Calculated properties

[r2SCAN+rVV10] a-SiO2 terminated by OH at an areal density of 4.1 nm⁻², band of the bend of OH bonded to Si (the higher in wavenumber of 2 such; one mode per cell) at the reacting site before the step O-SiHCl2* + H2O → O-SiHCl(OH)* + HCl (earlier: SiHCl3 binds at O-H and loses Cl as HCl), 1.5 nm² per periodic cell (remark: one small patch, and a learned potential made the glass): weight of the assigned motion in the band = 79 %